| crystal | system | functional | remark | result |
|---|---|---|---|---|
| wurtzite Ga0.75Sc0.25N with Al on 25% of the cation sites | stress-free, one quasi-random Ga24Sc12Al12N48 cell, lowest unconstrained path found for polarization reversal in 48 formula units | LDA | not checked against measurements | activation barrier for ferroelectric switching 83.7 meV per formula unit |
| polar orthorhombic (space group No. 29) HfO2 co-substituted with Y (6.25% of cation sites) and Si (3.12% of cation sites) plus compensating O-site vacancies (1.56% of O sites) | σ = 0, one Hf29Y2SiO63 SQS supercell, coherent polarization reversal with polar/spacer layer exchange | HSE06 on r2SCAN+rVV10 geometries | not checked against measurements; includes an atom's hop to another site; may be too low, as this method's own top may lie elsewhere; another path to the same state is lower | activation barrier for ferroelectric switching 51.8 meV per formula unit |
| polar orthorhombic (space group No. 29) HfO2 co-substituted with La (6.25% of cation sites) and Sc (6.25% of cation sites) plus compensating O-site vacancies (3.12% of O sites) | cell relaxed to zero stress, single Hf28La2Sc2O62 SQS, all units switched together via the tetragonal structure | r2SCAN+rVV10 | not checked against measurements; the tetragonal structure is no minimum here, so the path may pass by others | activation barrier for ferroelectric switching 74.8 meV per formula unit; energy of the switched state relative to the initial state, with the dopant sites unchanged 45.0 meV per formula unit; spontaneous polarization Ps (half the switched charge along c) 44.7 μC/cm² |
| ZrO2 (polar orthorhombic Pca2₁) doped with Sc on 6.25% of the cation sublattice and charge-balanced by vacancies on 1.56% of O sites | (111) epitaxial film, -1% biaxial strain, alloy modeled by one Zr30Sc2O63 SQS, polarization reversal of 32 formula units along the lowest path found without constraints | HSE06 on r2SCAN+rVV10 geometries | not checked against measurements; its saddle is one of uniform reversal | activation barrier for ferroelectric switching 24.8 meV per formula unit |
| wurtzite Al0.75Sc0.25N containing 4.17 at.% lanthanum relative to total cations | no applied stress, one quasirandom Al34Sc12La2N48 supercell, single-domain homogeneous reversal by way of the h-BN-type structure | HSE06 on r2SCAN+rVV10 geometries | not checked against measurements | activation barrier for ferroelectric switching 170.6 meV per formula unit |
| wurtzite GaN with Sc on 25% of the cation sites | (0001) film at +1% biaxial strain, one quasi-random Ga36Sc12N48 cell, uniform polarization reversal through the layered hexagonal structure | r2SCAN | not checked against measurements | activation barrier for ferroelectric switching 334.9 meV per formula unit; energy of the switched state relative to the initial state, with the dopant sites unchanged 2.3 meV per formula unit |
| ZrO2 (polar orthorhombic Pca2₁) doped with Zn on 3.12% of the cation sublattice and charge-balanced by vacancies on 1.56% of O sites | cell relaxed to zero stress, single Zr31ZnO63 SQS, all units switched together via the tetragonal structure | r2SCAN | not checked against measurements | activation barrier for ferroelectric switching 28.7 meV per formula unit; energy of the switched state relative to the initial state, with the dopant sites unchanged 8.0 meV per formula unit; spontaneous polarization Ps (half the switched charge along c) 47.1 μC/cm² |
| wurtzite ZnO containing 33.3 at.% magnesium relative to total cations | (0001) epitaxial film, 0% biaxial strain, alloy modeled by one Zn32Mg16O48 SQS, polarization reversal of 48 formula units along the lowest path found without constraints | PBEsol | not checked against measurements | activation barrier for ferroelectric switching 53.5 meV per formula unit |
| Hf0.5Zr0.5O2 (polar orthorhombic Pca2₁) doped with Ga on 6.25% of the cation sublattice and charge-balanced by vacancies on 1.56% of O sites | (111) epitaxial film, 0% biaxial strain, alloy modeled by one Hf15Zr15Ga2O63 SQS, polarization reversal of 32 formula units along the lowest path found without constraints | PBEsol | not checked against measurements | activation barrier for ferroelectric switching 28.9 meV per formula unit |
| Pca21-phase ZrO2 with tin on 3.12% of its cation sites and charge-uncompensated vacancies on 3.12% of its O sites | σ = 0, one Zr31SnO62 SQS supercell, coherent polarization reversal with polar/spacer layer exchange | PBEsol | not checked against measurements | activation barrier for ferroelectric switching 30.8 meV per formula unit; energy of the switched state relative to the initial state, with the dopant sites unchanged -0.1 meV per formula unit; spontaneous polarization Ps (half the switched charge along c) 52.3 μC/cm² |
| wurtzite GaN containing 16.7 at.% lanthanum relative to total cations | (0001) epitaxial film, +1% biaxial strain, alloy modeled by one Ga40La8N48 SQS, polarization reversal of 48 formula units along the lowest path found without constraints | r2SCAN+rVV10 | not checked against measurements | activation barrier for ferroelectric switching 64.9 meV per formula unit |
| polar Pca2₁ ZrO2 with cation-site fractions of 3.12% Y and 3.12% Nb | zero stress, single Zr30YNbO64 SQS, lowest-energy unconstrained switching path found, 32 f.u. reversed | HSE06 on r2SCAN+rVV10 geometries | not checked against measurements | activation barrier for ferroelectric switching 31.7 meV per formula unit |
| wurtzite Al0.67Sc0.33N containing 8.33 at.% boron relative to total cations | -1% biaxially strained (0001) film, disorder represented by a single Al28Sc16B4N48 SQS, concerted polarization flip through the flat-layered hexagonal structure | r2SCAN+rVV10 | not checked against measurements | activation barrier for ferroelectric switching 247.1 meV per formula unit; energy of the switched state relative to the initial state, with the dopant sites unchanged 20.5 meV per formula unit |
| Pca2_1 HfO2:Si (6.25% of cation sites) with the dopants placed in successive adjacent cation planes perpendicular to the polar phase's c axis | mechanically free Hf30Si2O64 cell, single-domain switching, spacer layers turning polar and polar layers nonpolar | r2SCAN+rVV10 | not checked against measurements; another path to the same state is lower | activation barrier for ferroelectric switching 61.1 meV per formula unit |
| wurtzite GaN co-doped with Zn (25% of cation sites) and Zr (25% of cation sites) | zero stress, single Ga24Zn12Zr12N48 SQS, lowest-energy unconstrained switching path found, 48 f.u. reversed | r2SCAN | not checked against measurements | activation barrier for ferroelectric switching 66.5 meV per formula unit |
| HfO2 (polar orthorhombic Pca2₁) doped with Mg on 3.12% of the cation sublattice and charge-balanced by vacancies on 1.56% of O sites | film orientation (111), biaxial strain -1%, one Hf31MgO63 SQS, switching path: uniform, via tetragonal | r2SCAN+rVV10 | not checked against measurements | activation barrier for ferroelectric switching 69.8 meV per formula unit; energy of the switched state relative to the initial state, with the dopant sites unchanged 11.0 meV per formula unit; spontaneous polarization Ps (half the switched charge along c) 51.9 μC/cm²; Ps (⊥ film plane) 30.6 μC/cm² |